{"formula": "amorphous SiO2 with 4.1 OH per nm²", "case": "etch step (*O)2SiF2 + CH3F(g) → (*O)SiF3 + *OCH3 (CH3F breaking the Si-O back bond; once the site has reacted with 1 HF), at the Si that starts bonded to F at 1.57, F at 1.58, O at 1.60 and O at 1.61 Å, whose 1.61 Å bond breaks, 1.45 nm² cell", "xc": "r²SCAN+rVV10", "remark": "one patch of a glass that a learned potential made; one site of one small amorphous model; the surface is metastable, as it has a lower form", "ZPE correction to the activation energy from the adsorbed state [eV]": -0.05, "ZPE correction to the transition-state energy relative to the separated reactants [eV]": -0.01, "ZPE correction to E_ads (before reaction) [eV]": 0.04, "zero-point energy correction to the reaction energy relative to the separated reactants [eV]": 0.05}
{"formula": "clean Ge(001)-2×1, with its top layer of Si", "case": "reaction SiH4(g) → SiH3* + H* (dissociative adsorption) at the two atoms of one dimer (bare Si and bare Si), 2.56 nm² cell", "xc": "r²SCAN+rVV10", "zero-point energy correction to the activation energy from the adsorbed state [eV]": -0.02, "zero-point energy correction to the transition-state energy relative to the separated reactants [eV]": 0.02, "ΔZPE_ads before reaction [eV]": 0.04, "ZPE correction to the reaction energy, separated reactants → product [eV]": 0.05}
{"formula": "Si(001)-(2×1)-H surface with the in-plane lattice strained −1.5% from its unstrained value", "case": "reaction GeH4(g) + H* → GeH3* + H2(g) (exchange with a surface group; the molecule's Ge atom gives one of its own H atoms to the leaving group, and takes the surface's) at a surface Si atom, 2.29 nm² simulation cell", "xc": "r²SCAN+rVV10", "zero-point energy correction to the activation energy from the adsorbed state [eV]": -0.12, "zero-point energy correction to the transition-state energy relative to the separated reactants [eV]": -0.09, "ΔZPE_ads before reaction [eV]": 0.03, "zero-point vibrational contribution to the energy of reaction, from isolated reactants to isolated products [eV]": -0.11}